{"formula": "CuNi5Se8", "sg": "F-43m", "xc": "r2SCAN+rVV10", "density of states within about 0.4 eV of the Fermi level [states/eV per atom]": 0.605}
{"formula": "BaScAgS₂Se", "sg": "Cmcm, No. 63", "case": "Mg_{Ag}, 1 out of 6", "xc": "SevenNet-0 (machine-learned potential)", "substitution energy [eV]": -2.00}